Simulation summary

Task: estimate the HSE06 result for the (100) face of actinium oxychloride (P4/nmm) (t_film = 10.5 Å).
Answer: IP 6.0 eV

Q: What does r²SCAN give for the (110) face of intermetallic CaZnSn (F4̄3m) (t_film = 4.7 Å)?
A: The surface energy per unit area is 0.8 J/m2.

Task: estimate the PBEsol result for intermetallic Ta₂MnFe (P4/mmm).
Answer: mean density of states in a window of roughly ±0.4 eV centred on EF 0.701 states/eV per atom, near-EF spin polarization 38.94 % and maximum site-projected spin moment 0.964 μB

Q: What does WC give for titanium sesquioxide (Pbcn)?
A: The mean density of states in a window of roughly ±0.4 eV centred on EF is 0.647 states/eV per atom.

Q: What does optB86b-vdW give for the (010) surface of Mn (Cmcm) (13.7 Å film)?
A: The work function is 4.8 eV.
In experiments on Mn (I-43m), the work function is 3.83 eV (average of many determinations).

Task: estimate the r2SCAN+rVV10 result for the (110) face of cubic lithium iodide (t_film = 4.2 Å).
Answer: surface energy per unit area 0.2 J/m2

Q: What does AM05 give for the (001) face of intermetallic Mn₂Ni₄Zn₃ (C2/m) (t_film = 7.4 Å)?
A: The magnetic moment is 0.8 μ_B/atom.

Q: What does LDA give for a thin film exposing the (110) face of intermetallic Ta₃In (approximately 7 Å thick, with Pb on the outermost In sites)?
A: The work function is 4.7 eV.